DFT (LDA) run on trigonal ZnSiN2 (P3m1), -1% uniaxial strain along [0001] finished: hole mass (harmonic mean over directions) = 0.749 m_e, energy relative to the unstrained cell = 1.290 meV/atom, uniaxial stress, positive in tension = -4.107 GPa